DFT results

- Zn2P4O12·8H2O in P-1: hybrid DFT (HSE06) calculated bandgap energy 7.0 eV
- Ti2O3 in C2/m: r²SCAN+U calculated bandgap energy 1.0 eV; vs lab value: Ti2O3 (phase not stated): band gap 0.2 eV (semiconducting phase below 390 K)
- Bi3NbO7 in P-1: GW (G₀W₀@r²SCAN) calculated bandgap energy 3.6 eV
- AgFeGe2O6 in C2/c: hybrid DFT (HSE06) calculated bandgap energy 3.5 eV
- MgNiVO(PO4)2 in Pnma: hybrid DFT (HSE06) calculated bandgap energy 3.5 eV
- ScHfZr in I4mm: DFT (r2SCAN) calculated bandgap energy 0.0 eV
- Na14Mg2S9 in P-3: DFT (r2SCAN) calculated bandgap energy 3.1 eV
- Sn4SeS5 in C2/m: hybrid DFT (HSE06) calculated bandgap energy 0.0 eV
- Ba2TmMoO6 in I4/mmm: r²SCAN+U (remark: 4f levels left out) calculated bandgap energy 0.8 eV
- AgAl5Se8 in C2: hybrid DFT (HSE06) calculated bandgap energy 2.2 eV
- Ba4BiSbO8 in Cmmm: hybrid DFT (HSE06) calculated bandgap energy 2.7 eV
- SrPd2Al2 in P4/nmm: DFT (r2SCAN) calculated bandgap energy 0.0 eV
- AgP10 in P-1: hybrid DFT (HSE06) calculated bandgap energy 1.7 eV
- Pd6In5Sn in Cmmm: DFT (r2SCAN) calculated bandgap energy 0.0 eV
- Cs2NaInH6 in Fm-3m: hybrid DFT (HSE06) calculated bandgap energy 2.2 eV
- La2EuS4 in I-42d: hybrid DFT (HSE06) calculated bandgap energy 1.8 eV
- K2USnO6 in Fm-3m: hybrid DFT (HSE06) calculated bandgap energy 3.8 eV
- Li6MgPb2 in P-3m1: DFT (r2SCAN) calculated bandgap energy 0.0 eV
- CaIrInSn in Cmc21: DFT (r2SCAN) calculated bandgap energy 0.0 eV
- KRaAmWO6 in F-43m: DFT (r2SCAN) calculated bandgap energy 0.3 eV
- La2Rh4SnGe3 in P-4m2: DFT (r2SCAN) calculated bandgap energy 0.0 eV
- CsCuPaTe3 in Cmcm: hybrid DFT (HSE06) calculated bandgap energy 1.7 eV
- MnSeO4·5H2O in P-1: hybrid DFT (HSE06) calculated bandgap energy 4.1 eV
- KBe2NpBr8 in R-3: hybrid DFT (HSE06) calculated bandgap energy 3.8 eV
- Sn2AsP in R-3m: hybrid DFT (HSE06) calculated bandgap energy 0.0 eV
- SiAsTe3 in R-3: r²SCAN+rVV10 calculated bandgap energy 0.8 eV
- Ag6(PF6)F6 in R-3: hybrid DFT (HSE06) calculated bandgap energy 0.0 eV
- NbVMnNi9 in R3m: DFT (r2SCAN) calculated bandgap energy 0.0 eV
- Fr2GeTe3O12 in R-3m: hybrid DFT (HSE06) calculated bandgap energy 2.2 eV
- Li4Ni2OF7 in Cm: hybrid DFT (HSE06) calculated bandgap energy 3.0 eV
- C16H13ClO2 in P21: hybrid DFT (HSE06) calculated bandgap energy 2.9 eV
- YZr2InN in P4/mmm: DFT (r2SCAN) calculated bandgap energy 0.0 eV